{"compound": "MgSnF6", "space_group": "R-3", "system": "spin-unpolarized", "method": "DFT-r2SCAN", "computed lowest direct bandgap [eV]": 6.29}
{"compound": "K3NbO(AsO4)2", "space_group": "Pnma", "method": "r²SCANh", "computed lowest direct bandgap [eV]": 4.78, "computed band gap with SOC [eV]": 4.78, "ρ_calc [g/cm^3]": 3.49, "energy above the convex hull of competing phases [meV per atom]": -21}